r2SCAN+rVV10 predicts that Ru (0001) on a RbLuS$_2$ (0001) substrate (remark: this method failed a lab check: work of separation) has a work of interfacial separation of 0.48 J/m2.
r2SCAN+rVV10 gives c-BN (110) on a CdTe (110) substrate a work of interfacial separation of 0.28 J/m2, a shortest film–substrate distance of 2.58 Å and a potential step due to the interface dipole of 0.56 eV.